HISS run on N vacancy with 2 H atoms added near the interface between Si3N4 and the polar faces of GaN, 5.1 Å into the amorphous Si3N4 from interface 1, the Ga face, (0001), of GaN against Si3N4 (remark: one site in one model; shallow levels aren't counted; the passivant doesn't stay bonded at the defect; includes a wider rearrangement of the stack) finished: equilibrium trap charge state with the Fermi level at Ev of GaN = 3 e, favored charge state under n-type-limit conditions, EF = EC of GaN = 1 e